Computed values

- interstitial H near the interface of amorphous Al2O3 on amorphous SiO2, 2.1 Å into the amorphous Al2O3 from interface 1, bonded to 1 O at charge +1, bonded to 2 Al at charge -1: DFT-HSE06 (remark: one site in one model; a metastable level; its depth differs with its charge; this method missed its lab check; includes rebonding) vertical charge transition level above the VBM of amorphous Al2O3 (charge 0 → +1) -0.25 eV, ionic relaxation energy in charge state +1 after a vertical transition from charge state 0 5.19 eV, ΔQ = (Σ mi ΔR_i²)^½ between charge states +1 and 0 7.4 amu^½ Å